{"compound": "TaNbSb2", "space_group": "Cc, No. 9", "method": "SCAN", "computed electronic band gap [eV]": 0.0}
{"compound": "Ga2AlAs3", "space_group": "I-4m2, No. 119", "method": "GW (G0W0@PBE)", "computed electronic band gap [eV]": 1.4}
{"compound": "HfTi3O8", "space_group": "Pmmm, No. 47", "method": "HSEsol", "computed electronic band gap [eV]": 3.2}
{"compound": "Sr6CN2Te", "space_group": "P4/mmm", "system": "at 4 GPa", "method": "GLLB-SC", "computed electronic band gap [eV]": 1.2}
{"compound": "SiGe2P4", "space_group": "P21/m, No. 11", "method": "DFT (LDA)", "computed electronic band gap [eV]": 0.0}
{"compound": "As4S3Te3", "system": "sheet", "method": "HSE06@PBE", "computed electronic band gap [eV]": 0.5}
{"compound": "Ti4SSeTe6", "system": "nanosheet", "method": "DFT-PBE", "computed electronic band gap [eV]": 0.0}
{"compound": "half-Heusler MgCuBi", "method": "PW91", "computed electronic band gap [eV]": 0.0}
{"compound": "KSrZrNbO6", "space_group": "P42/mmc", "method": "HSE06@PBE", "computed electronic band gap [eV]": 4.2}
{"compound": "10H-SiC", "space_group": "P3m1, No. 156", "system": "ε_[1-100] = +1%, uniaxial", "measured": "unstrained SiC (hexagonal, P63mc): band gap = 3.26 eV", "method": "PBE0@PBE", "computed electronic band gap [eV]": 3.5}
{"compound": "MnFePt3Ni3", "space_group": "P-4m2, No. 115", "system": "biaxially strained by -3% in the (001) plane", "method": "DFT-r2SCAN", "computed electronic band gap [eV]": 0.0}
{"compound": "cubic perovskite PbZrO3", "system": "Pmmm prior to relaxation", "method": "HSE06@PBE", "computed electronic band gap [eV]": 3.5}
{"compound": "Sr3As4", "space_group": "Fdd2, No. 43", "system": "same cell size and shape as Sr3P4", "method": "HSE06@PBE", "computed electronic band gap [eV]": 1.0}
{"compound": "Ag2Li2Ta3NbO12", "space_group": "R3", "method": "HSE06@PBE", "computed electronic band gap [eV]": 4.1}
{"compound": "BaSrHf2O6", "space_group": "P4/mmm, No. 123", "method": "vdW-DF-cx", "computed electronic band gap [eV]": 3.5}
{"compound": "Hf3N4", "space_group": "I-43d, No. 220", "measured": "Hf3N4 (cubic Th3P4 type, I-43d): band gap = 1.8 eV (nearly direct; spectroscopy combined with theory, soft X-ray spectroscopy)", "method": "HSE06@PBE", "computed electronic band gap [eV]": 3.0}
{"compound": "Fe2PtMn", "space_group": "I4/mmm, No. 139", "method": "DFT-PBEsol", "remark": "not the ground state", "computed electronic band gap [eV]": 0.0}
{"compound": "Al2CO", "space_group": "P-6m2, No. 187", "method": "DFT-HSE06", "computed electronic band gap [eV]": 3.2}
{"compound": "AlInB2Sb4", "space_group": "P-4m2, No. 115", "system": "biaxially strained by -1% in the (110) plane", "method": "DFT-r2SCAN", "computed electronic band gap [eV]": 0.0}
{"compound": "TiWO5", "space_group": "I4mm, No. 107", "method": "DFT-HSE06", "computed electronic band gap [eV]": 2.0}
{"compound": "TiNbN2", "space_group": "P4/mmm, No. 123", "system": "biaxially strained by -0.75% in the (001) plane", "method": "DFT-PBEsol", "computed electronic band gap [eV]": 0.0}
{"compound": "SrLaSn2O6", "space_group": "R32, No. 155", "method": "DFT-PBE", "computed electronic band gap [eV]": 0.0}
{"compound": "SnSi7", "space_group": "Amm2, No. 38", "system": "same cell size and shape as GeSi7", "method": "DFT-r2SCAN", "computed electronic band gap [eV]": 0.2}
{"compound": "ZrTaNb2N4", "space_group": "P-6m2", "system": "-3% uniaxial strain along [0001]", "method": "DFT-r2SCAN", "computed electronic band gap [eV]": 0.0}
{"compound": "Zn2SnO4", "space_group": "Pbam, No. 55", "method": "DFT-PBE", "computed electronic band gap [eV]": 1.1}
{"compound": "LaYAl2O6", "space_group": "P-3m1, No. 164", "method": "rVV10", "computed electronic band gap [eV]": 3.4}
{"compound": "VSnSe4", "space_group": "P-3m1, No. 164", "method": "DFT-PBEsol", "computed electronic band gap [eV]": 0.0}
{"compound": "TiCoSi", "space_group": "Pnma, No. 62", "method": "LDA (VWN)", "computed electronic band gap [eV]": 0.0}
{"compound": "HfCl3", "space_group": "P63/mcm", "system": "at 1 GPa", "method": "PBE+D3(BJ)", "computed electronic band gap [eV]": 0.0}
{"compound": "NiAs-type TiTe", "method": "HSEsol", "computed electronic band gap [eV]": 0.0}
{"compound": "t-HfO2", "system": "at 10 GPa", "measured": "HfO2 (phase not stated) at ambient pressure: band gap = 5.8 eV (approximate value)", "method": "HSE06@PBE", "computed electronic band gap [eV]": 6.4}
{"compound": "AgBiS2", "space_group": "R-3m, No. 166", "system": "ε_[11-20] = +2.4%, uniaxial", "measured": "unstrained AgBiS2 (phase not stated): band gap = 0.9 eV (reflectivity)", "method": "HSE06@PBE", "computed electronic band gap [eV]": 0.9}